Computed values

Calculations on an O atom (bonded to 4 In; 3.55 Å from the defect) at interstitial H (charge -1; as a hydroxyl; nearest metals Zn at 2.4 Å, In at 2.6 Å, In at 2.7 Å, Zn at 2.8 Å and In at 2.9 Å) in a-InZnO (In:Zn = 2:1) with r²SCAN (remark: such values missed their lab check; a learned potential made the glass; it may ionize in a larger cell; metals trap two of the electrons, and in HSE06 such forms are almost never as stable as charge +1; includes a lasting rearrangement of the glass; the sign means little, as η is near 1) yield a C_Q (e²qQ/h) of ¹⁷O of -2.26 MHz and an electric-field-gradient (EFG) asymmetry η of 1.
Calculations on the gas-phase oxidative addition IrH(CO)3 + CH3OH → IrH2(CH3O)(CO)3 with transition-state theory with Eckart tunneling on PW6B95-D3(BJ)//ωB97X-D3(BJ) (remark: the same calculation in ωB97M-V missed its lab check on rates; may be far slower at low pressure) yield a log10 rate constant (cm3 molecule-1 s-1, 100 °C, high-P limit) of -33.6, a log10 rate constant (cm3 molecule-1 s-1, 200 °C, high-P limit) of -29.8, a log10 rate constant (cm3 molecule-1 s-1, 300 °C, high-P limit) of -27.1 and a log10 rate constant (cm3 molecule-1 s-1, 400 °C, high-P limit) of -25.2.
With HSE06 on r²SCAN+rVV10 geometries, we obtain for polar orthorhombic (Pca21) HfO2 with Be on 3.12% of the cation sites and compensating vacancies on 1.56% of the O sites (clamped to the polar phase's (001) plane at 0% biaxial strain, in its own lowest orientation, one quasi-random Hf31BeO63 cell) (remark: not checked against measurements) a theoretical band-gap energy (counting any defect levels) of 5.43 eV.
Calculations on the reaction NH3* + O* → NH2* + OH* on Al/Cu-terminated θ-CuAl2(101) with rev-vdW-DF2 (remark: the surface itself rearranges) yield a TS N···H distance (bond cleavage) of 1.47 Å, a d(H–O) at the transition state for the incipient bond of 1.13 Å, a magnitude of the imaginary vibrational wavenumber at the saddle point, slab kept rigid of 287 1/cm, a Q_ads^TS (Bader, net) of -1.77 e and a change in forward activation energy on including zero-point energy of -0.11 eV.
Calculations on an ordered monolayer of the carboxylic acid C12H25NO2 (R-COOH → RCOO* + H*, R = 11-aminoundecyl, H* on a surface anion) on clean monoclinic HfO2(001) with BEEF-vdW on rev-vdW-DF2 geometries (remark: not checked against measurements; the surface may rebuild to a lower form; a small difference, which magnifies errors; at one density or more, includes a rearrangement of the surface) yield a reaction energy ΔE_r per molecule inserted into the monolayer (from 2.53 to 3.79 molecules/nm², negative if downhill) of -2.0 eV.
With r²SCAN molecular dynamics, we obtain for one impact of a neutral 35 eV Ar atom on uncovered Mo(110) substrate (incident along the normal, aimed at a point 0.1 Å from the middle of the widest gap between the top atoms, trajectory axis 1.56 Å from a surface-top Mo and 1.72 Å from another surface-top Mo, slab temperature 0 K) (remark: one trajectory, not a mean) a kinetic energy of the scattered Ar of 4.32 eV, a scattered Ar energy normalized to its incident energy of 12.3 %, a polar exit angle θ_f of scattered Ar, measured from the normal of 3 deg and a lab-frame scattering angle of reflected Ar w.r.t. its incident direction of 177 deg.
Calculations on an In atom (bonded to 6 O; 3.95 Å from the defect) at interstitial H (charge +1; as a hydroxyl; nearest metals Ga at 2.4 Å, Ga at 2.5 Å, In at 3.0 Å, Ga at 3.2 Å and Ga at 3.3 Å) in a-InGaO (In:Ga = 1:2) with r²SCAN (remark: not checked against measurements; a learned potential made the glass; includes a lasting rearrangement of the glass; without the cell's charged background, about 0.2 eV higher per unit of positive charge; with the core hole its sign may differ) yield an initial-state In 1s core-level shift (CLS) from the mean In binding energy in the defect-free film of -0.59 eV and a defect-induced initial-state shift in the In 1s binding energy of the same atom of -0.05 eV.
With PBE0-D3(BJ) on r²SCAN+rVV10 geometries, we obtain for one N2 molecule in glassy Hf2Si2O5N2 (lowest-energy site in one cell, centered 2.4 Å from the nearest atom of the pristine glass, shortest contact N–Hf 2.51 Å) (remark: not checked against measurements; a learned potential made the glass) a solution energy E_sol (gas-phase reference, negative = bound) of 0.14 eV.
With DD-PBE0 on HSE06 geometries, we obtain for Cu at an interstitial site adjacent to substitutional Zn on the Al site in corundum (Al2O3) (charge +1, spin 1/2, about C1 symmetry, nucleus: O with 3 Al at 1.86 to 2.07 Å, 1 Cu at 1.95 Å and 1 Zn at 2.13 Å, 1.95 Å from the atom with the most spin) (remark: the sign means little, as η is near 1) a ¹⁷O quadrupolar coupling constant C_Q of 2.09 MHz.
With HSE, we obtain for a Si vacancy near the interface of nitrided SiO2 on the polar faces of 4H-SiC (3.8 Å into the 4H-SiC from interface 2, the C face, (000-1), of 4H-SiC against nitrided SiO2, at a site bonded to 4 C) (remark: one site in one model; the defect moves or rebonds away from this site; its rebonding leaves an atom further out short of a bond; this method missed its lab check) a (+2/+1) charge transition level above the VBM of 4H-SiC of 1.22 eV, a thermodynamic charge-transition level ε(+2/+1) below the conduction-band minimum of 4H-SiC of 1.92 eV, an E_t − E_v (+2/+1), a-SiO2 of 3.53 eV, a trap depth below the conduction band of amorphous SiO2, +2/+1 transition of 3.94 eV, a (+1/-1) charge transition level above the VBM of 4H-SiC of 2.09 eV and a thermodynamic charge-transition level ε(+1/-1) below the conduction-band minimum of 4H-SiC of 1.05 eV.
With r²SCAN+rVV10, we obtain for one triplet O2 molecule in amorphous SiO_x network with stoichiometry x = 1.5 (represented by Si44O66) (solute at rest in its lowest-energy site in one amorphous cell, centred 2.82 Å from the nearest atom of the solute-free host, minimum solute–host separation r(O–O) = 2.83 Å) (remark: the glass is a bond-switching model; the search can miss sites where the gas takes an electron or reacts) a highest harmonic eigenfrequency of the guest with the glass immobilised of 1540 1/cm, a rigid-host harmonic frequency ω of guest mode 2 (in descending order of frequency) of 200 1/cm, a 3rd highest harmonic frequency of the guest (host atoms fixed) of 120 1/cm, a 4th highest harmonic frequency of the guest (host atoms fixed) of 80 1/cm, a 5th highest harmonic frequency of the guest (host atoms fixed) of 70 1/cm and a 6th highest harmonic frequency of the guest (host atoms fixed) of 50 1/cm.
Calculations on an N atom (bonded to 1 H at 1.01 Å and 2 Si at 1.68 to 1.72 Å; 1.5 Å from the defect's centre; 4.8 Å into the amorphous Si3N4 from the interface at the Ga face (0001) of GaN) at an N vacancy (charge +3; 3.7 Å into the amorphous Si3N4 from the interface at the Ga face (0001) of GaN) in a stack of Si3N4/GaN stack with interfaces on the polar GaN faces with r²SCAN ΔSCF on HSE06 geometries (remark: atoms' shifts narrowly missed their lab check; one small model of the interface; includes a wider rearrangement of the stack; a bond of the stack has broken; a lower structure may be missing; includes this model's interface dipole) yield a N 1s binding energy minus its average over interior sites of the GaN without the defect of 1.86 eV.
Calculations on a shorted metal-ferroelectric-metal structure of Pca2_1 Hf0.5Zr0.5O2(001) with W(110) as top and bottom electrodes (8 cation planes thick, ordered alloy, bcc W strained to fit the film, abrupt single-domain model, polarization counted from cubic fluorite, with Mo in place of the metal of the electrode's first plane at its top interface, polarized away from the top interface, at the interface that the polarization points toward) with r²SCAN+rVV10 (remark: not checked against measurements) yield a 2D density of Hf(film)···W(electrode) close contacts of 15.1 per nm², a shortest contact distance between film Hf and electrode W atoms of 2.85 Å and an avg. contact length, film Hf to electrode W of 3.30 Å.
Calculations on the exchange reaction WH2Br3(g) + SiH4(g) → WH3Br2(g) + SiH3Br(g) with ωB97X-D3(BJ) yield an entropy of reaction at 298 K and 1 bar of 11.5 J/(mol K) and a zero-point energy correction to the reaction enthalpy of 2.4 kJ mol⁻¹.
With DD-PBE0 on HSE06 geometries, we obtain for F at an interstitial site adjacent to Te at a substitutional site in diamond cubic Si (space group Fd-3m, no. 227) (charge 0, spin 1/2, about C3v symmetry, nucleus: Te with 4 Si at 2.61 to 2.90 Å, part of the defect, 2.61 Å from the atom with the most spin) (remark: the cell is far too small for this state; sensitive to the k-mesh; the isotropic part lacks core polarization) a ¹²⁵Te isotropic hyperfine coupling constant A_iso of -1554 MHz and an anisotropic ¹²⁵Te hyperfine constant b (A∥ = a + 2b) of -34.3 MHz.
With PBEsol on HSE06 geometries, we obtain for substitutional O on the C site adjacent to substitutional Mg on the Si site in 4H-SiC (4H polytype, charge -1, spin 1/2, on the hexagonal site of C and the quasi-cubic site of Si, about Cs symmetry, nucleus: C with 4 Si at 1.88 to 1.90 Å, 3.57 Å from the atom with the most spin) an isotropic HFCC for ¹³C of 19.2 MHz, an anisotropic ¹³C HFC A_aniso (A∥ = A_iso + 2A_aniso) of 0.22 MHz and a Voronoi spin population of the atom of 0.004 electrons.
With rev-vdW-DF2//r²SCAN+rVV10, we obtain for the etch step *TaF3 + *F → TaF4(g) (the Ta is an adatom, and takes F from the terrace) on Ta(110) with 3.3 F/nm² on the terrace (A = 1.23 nm² per surface cell) (remark: not checked against measurements; the open-shell product is less sure) a reaction energy of the product desorption step of 3.20 eV and a product desorption energy, starting from its lowest-energy adsorption mode found of 3.43 eV.
With r²SCAN ΔSCF on HSE06 geometries, we obtain for an O atom (bonded to 3 Hf at 2.03 to 2.29 Å; 2.4 Å from the defect's centre; 3.2 Å into the amorphous HfO2 from the SiO2/HfO2 interface nearest the channel's upper face) at an O vacancy (charge 0; 2.9 Å into the amorphous HfO2 from the SiO2/HfO2 interface nearest the channel's upper face) in a stack of HfO2/SiO2 on a (110)-oriented silicon substrate (remark: atoms' shifts narrowly missed their lab check; one small model of the interface; includes this model's interface dipole; not converged with the cell's size) an O 1s XPS chemical shift from the mean line inside the amorphous SiO2 on the top face of the channel in the defect-free stack of -1.69 eV.
Calculations on thermal ALD MoSi2 (substrate: hexagonal MoSi2(10-11), termination: Si, pulse order: MoOCl4, Si3H8) (doses: 10 Pa for 2 s then 100 Pa for 10 s, with 5 s purges) with a mean-field microkinetic model on optB88-vdW//rev-vdW-DF2 (worse than guessing on published processes) (remark: this model missed its lab check; some by-products' volatility is assumed; saturation is unsure, as dense layers rebuild the surface; no growth of MoSi2; that may be false, as this functional puts deposition too far uphill; the amount may depend on the film's assumed reach) yield a net Mo growth per cycle at 100 °C of 0.00 atoms/nm², a net Si growth per cycle at 100 °C of 0.00 atoms/nm², a net Mo growth per cycle at 300 °C of 0.00 atoms/nm² and a net Si growth per cycle at 300 °C of -0.0088 atoms/nm².
Calculations on gaseous GeMe3(NCO) (name: (isocyanato)trimethylgermane) with CCSD(T)//ωB97X-D3(BJ) (remark: not checked against measurements; the ion is at best metastable) yield a vertical detachment energy of the anion of 0.92 eV.
Calculations on an O atom (bonded to 1 In and 3 Zn; 3.72 Å from the defect) at interstitial H (charge +1; as a hydroxyl; nearest metals Zn at 2.4 Å, Zn at 2.4 Å, In at 2.6 Å, Ga at 2.7 Å and In at 2.9 Å) in amorphous In-Ga-Zn-O (In:Ga:Zn = 5:1:6) with r²SCAN (remark: not checked against measurements; a learned potential made the glass; without the cell's charged background, about 0.2 eV higher per unit of positive charge; with the core hole its sign may differ) yield an initial-state O 1s core-level shift (CLS) from the mean O binding energy in the defect-free film of 0.09 eV and a defect-induced initial-state shift in the O 1s binding energy of the same atom of -0.04 eV.
Calculations on Ga-doped antipolar orthorhombic Pbca ZrO2 with 6.25% Ga on the cation sites and 1.56% charge-compensating O vacancies on the O sites (film constrained in plane to the (001) net of the polar phase, biaxially strained by +1%, own lowest-energy orientation, alloy modeled by one Zr30Ga2O63 SQS) with HSE06 on r²SCAN+rVV10 geometries (remark: not checked against measurements) yield an energy relative to the polar orthorhombic Pca2_1 film of 13.2 meV per formula unit.
Calculations on the band of the C-O stretch of O bonded to C and Ru (the higher in wavenumber of 2 such; one mode per cell) at the reacting site after the step W(CO)6 → W(CO)5* + CO* on bare (0001)-oriented Ru (A_cell = 1.0 nm²) with GGA-PBEsol (remark: the product may have lower forms) yield an average bond length for the stretching mode of 1.236 Å.
With r²SCAN, we obtain for Be migration by the interstitial mechanism in Mo2C (space group Pbcn) (axes a < c < b) a q_Bader(Be) at the transition state of 1.47 e, a magnetic moment of Be at the transition state of 0 Bohr magnetons, a relaxation volume ΔV_rel at the transition state of 7.9 Å³, a minimum Be-C distance at the transition state of 1.80 Å and a minimum Be-Mo distance at the transition state of 2.11 Å.